First-principles data

ωB97M-V//PBE0-D3(BJ) predicts that the gas-phase reaction Ir(thd)(CO)2 + NH3 → Ir(NH2)(CO)2 + Hthd (thd: 2,2,6,6-tetramethyl-3,5-heptanedionato) (remark: not checked against measurements) has a reaction enthalpy at 298 K of 137.6 kJ/mol, a Gibbs energy of reaction at 298 K and 1 bar of 122 kJ/mol, a Gibbs energy of reaction at 500 K and 1 bar of 110 kJ/mol and a Gibbs energy of reaction at 700 K and 1 bar of 98 kJ/mol.